Task: estimate the r2SCAN result for Rh on Hf's site in monoclinic HfO2 (space group P21/c) (net spin 1 μB at charge 0 and 0 μB at charge -1) (remark: the host also self-traps holes; such values missed their lab check).
Answer: emission bandwidth at 0 K for hole capture by a center of charge -1 0.45 eV